First-principles data

Formula  Symmetry  Theory  Result
Ba5SiSb2  Pnma  r2SCAN+rVV10  Bader volume averaged over Ba sites 32.4 Å3; Bader volume averaged over Si sites 47.9 Å3; Bader volume averaged over Sb sites 57.0 Å3
Sr₂Pd₅Cu₅  Pmmm, orthorhombic  r²SCAN  Bader volume averaged over Sr sites 17.8 Å3; Bader volume averaged over Pd sites 20.0 Å3; Bader volume averaged over Cu sites 13.8 Å3
Ta₅Mo  C2/m, monoclinic  r²SCAN  Bader volume averaged over Ta sites 17.5 Å3; Bader volume averaged over Mo sites 18.2 Å3
Sr₂MnInS₅  Cmc2₁, orthorhombic  r²SCAN  Bader volume averaged over Sr sites 19.0 Å3; Bader volume averaged over Mn sites 11.5 Å3; Bader volume averaged over In sites 17.6 Å3; Bader volume averaged over S sites 29.4 Å3
MgIr₂Ge₂  P4/nmm, tetragonal  r²SCAN  Bader volume averaged over Mg sites 6.7 Å3; Bader volume averaged over Ir sites 24.1 Å3; Bader volume averaged over Ge sites 15.0 Å3
MgZn(SO₄)₂  P2₁/c, monoclinic  r²SCAN  Bader volume averaged over Mg sites 4.8 Å3; Bader volume averaged over Zn sites 9.3 Å3; Bader volume averaged over S sites 3.4 Å3; Bader volume averaged over O sites 14.5 Å3
Ti3Sb2(PO4)6  R3  r²SCAN  Bader volume averaged over Ti sites 7.1 Å3; Bader volume averaged over Sb sites 20.6 Å3; Bader volume averaged over P sites 2.8 Å3; Bader volume averaged over O sites 15.9 Å3
Sn₂OBrF  Cmme, orthorhombic  r²SCAN  Bader volume averaged over Sn sites 20.9 Å3; Bader volume averaged over O sites 13.8 Å3; Bader volume averaged over Br sites 32.9 Å3; Bader volume averaged over F sites 13.9 Å3
MgInTiS4  Imma  r²SCAN  Bader volume averaged over Mg sites 6.6 Å3; Bader volume averaged over In sites 14.9 Å3; Bader volume averaged over Ti sites 10.0 Å3; Bader volume averaged over S sites 29.4 Å3
HfZrTiNi3PdAs4  Pm  r²SCAN  Bader volume averaged over Hf sites 13.4 Å3; Bader volume averaged over Zr sites 13.4 Å3; Bader volume averaged over Ti sites 10.5 Å3; Bader volume averaged over Ni sites 12.8 Å3; Bader volume averaged over Pd sites 17.6 Å3; Bader volume averaged over As sites 20.4 Å3
CsK₂Na₃Cl₆  C2/m, monoclinic  r2SCAN+rVV10  Bader volume averaged over Cs sites 35.6 Å3; Bader volume averaged over K sites 21.4 Å3; Bader volume averaged over Na sites 9.7 Å3; Bader volume averaged over Cl sites 36.9 Å3
Y₃Pt₂Au  P4/mmm, tetragonal  r²SCAN  Bader volume averaged over Y sites 14.8 Å3; Bader volume averaged over Pt sites 28.5 Å3; Bader volume averaged over Au sites 29.3 Å3